HSE06 on r²SCAN geometries predicts that O_Si at the 60° perfect dislocation in Si (silicon) in Fd-3m, #227 (Burgers vector 1/2⟨110⟩, line along ⟨110⟩, glide plane (111), core structure: glide set, with a 5/7 ring and its core atoms paired along the line, one defect per 15.4 Å of line) (remark: the same calculation in r2SCAN missed its lab check) has a defect–dislocation binding energy for q = 0, positive for attraction of 3.12 eV. LAK on r²SCAN geometries gives an O atom (bonded to 1 Ga and 2 Zn at 1.83 to 1.99 Å) in amorphous gallium zinc oxide with an atomic Ga:Zn ratio of 1:1 (quenched structure 6, no defects) (remark: such values missed their lab check; a learned potential made the glass; the sign means little, as η is near 1) a ¹⁷O quadrupolar coupling constant C_Q of -3.71 MHz. DFT-PBEsol gives the band of the bend of OH bonded to Si (the higher in wavenumber of 2 such; one mode per cell) at the reacting site after the step Ru(chd)(CO)3 → Ru(chd)(CO)2* + CO (chd = 1,3-cyclohexadiene) on α-cristobalite SiO2(101) surface with 4.9 single silanol groups per nm² (1.6 nm² per periodic cell) (remark: such values missed their lab check in r2SCAN+rVV10; the product may have lower forms) a wave number (harmonic) of 983 cm^-1. rev-vdW-DF2 predicts that the band of the symmetric Ge-H stretch of GeH3 bonded to Ge (one mode per cell) at the reacting site after the step GeH4(g) → GeH3* + H* (at the two atoms of one dimer (bare Ge and bare Ge)) on clean Ge(001)-2×1 (2.6 nm² cell) (remark: not checked against measurements; the product may have lower forms) has an infrared band strength per cell for out-of-plane polarisation of 32 km/mol. r²SCAN+rVV10 gives a single Co adatom at a B step (with a triangular microfacet) of Ir(111) (remark: this method missed its lab check on barriers) a terrace migration energy for hopping, upper terrace of 0.204 eV, an activation energy for adatom hopping along the foot of the step of 0.567 eV, an activation energy for hopping down over the step edge, starting at the upper edge of 0.403 eV, a step-edge (Ehrlich–Schwoebel) barrier for interlayer hopping, descent saddle minus terrace saddle of 0.222 eV, an E_ex for descent of the step (from the upper edge) of 0.775 eV and a Schwoebel barrier for exchange at the step edge (descent saddle less terrace saddle) of 0.594 eV. rev-vdW-DF2//r²SCAN+rVV10 gives the reaction O-H* + Sn(tBu)(NMe2)3 → O-Sn(tBu)(NMe2)2* + HNMe2 (first ligand exchange) on (0001) surface of α-Al2O3, hydroxylated with 15.3 bridging OH per nm² (A_cell = 1.37 nm²) (remark: r2SCAN+rVV10 missed its lab check on barriers; a lower path may exist) a ΔE‡ relative to the adsorbed reactants of 0.82 eV, an E(TS) − E(separated reactants) of -0.20 eV and a reverse barrier from the adsorbed products of 0.00 eV. DD-PBE0 on HSE06 geometries predicts that Fe on La's site in hexagonal La2O3 in P-3m1 (charge 0, spin 5/2, about C3v symmetry, nucleus: O with 1 Fe at 1.90 Å and 3 La at 2.51 to 2.59 Å, 1.9 Å from the atom with the most spin, mean of 3 alike) has a ¹⁷O hyperfine coupling (A_xx + A_yy + A_zz)/3 of -9.38 MHz, a ¹⁷O dipolar hyperfine coupling T (A∥ = a_iso + 2T) of -1.21 MHz, a ¹⁷O C_Q of -1.70 MHz and a net spin within the atom's Voronoi cell of 0.193 electrons. r²SCAN on HSE06 geometries gives the Mg_{Zn}–Cu_{Zn} pair in ZnO (zinc oxide) (spin-1/2 center with charge 0 and roughly C1 symmetry) a net spin magnetization summed over all Cu sites of 0.70 electrons, a net spin magnetization summed over all Mg sites of 0.00 electrons, a net spin magnetization summed over all O sites of 0.28 electrons and a net spin magnetization summed over all Zn sites of 0.03 electrons.